Computed values

| Compound | Case | Functional | Remark | A_iso(²⁹Si) [MHz] | Anisotropic part b of the silicon-29 hyperfine interaction (where A∥ = a + 2b) [MHz] |
|---|---|---|---|---|---|
| c-Si | complex formed by substitutional In and interstitial Si, charge 0, spin 1/2, about Cs symmetry, nucleus: Si with 6 Si at 2.46 to 2.80 Å and 1 In at 2.52 Å, part of the defect and with the most spin | HSE06 | probably depends on the cell's size; the isotropic part lacks core polarization | -28.5 | -19.8 |